Task: estimate the PBE result for HfVTi2O8 (Cmmm) (remark: doubtful).
Answer: electronic density of states near the Fermi level (within about 0.4 eV) 0.266 states/eV per atom and spin polarization ratio near the Fermi energy 96.06 %

Q: What does PBE+D2 give for Na2CaNI (P4/mmm)?
A: The average volume per atom is 21.8 Å³ per atom.

Experiment gives SiC (P63mc) a = 3.078, c = 20.108 Å (8H). Experiment gives SiC (4H, P63mc) a density of 3.2 g/cm³.
Task: estimate the PBE result for 8H-SiC.
Answer: cell length a 3.095 Å, c 20.24 Å, crystallographic density D_x 3.171 g/cm³, mean NN distance 1.895 Å, min. C–1NN distance 1.894 Å and longest center-to-vertex distance in the C coordination polyhedron 1.903 Å

Q: What does PBE+U give for SrInMnO4 (Pnma)?
A: The cell length a is 7.633 Å, the lattice parameter b is 5.824 Å and the c is 10.17 Å.